{"formula": "Ti2AlN", "sg": "#194", "case": "vacancy-assisted yttrium migration, replacing aluminum, with an aluminum-site vacancy as its partner", "xc": "r2SCAN meta-GGA", "Bader charge of Y (in the lowest state) [e]": 0.73, "magnetic moment of Y (in the lowest state) [μB]": 0, "relaxation volume (in the lowest state) [Å³]": 8.9, "shortest Y-Ti distance (in the lowest state) [Å]": 2.61, "shortest Y-Al distance (in the lowest state) [Å]": 2.90}
{"formula": "Si (elemental silicon)", "case": "Au(Si)–Li(i), charge -2, C3v symmetry, atom: the defect's Li, with 1 Au and 9 Si as neighbours", "xc": "PBEsol at r2SCAN's lattice", "single-atom (Einstein) wavenumber (stiffest axis, with all other atoms held, 64-site cell, one k-point) [cm-1]": 459}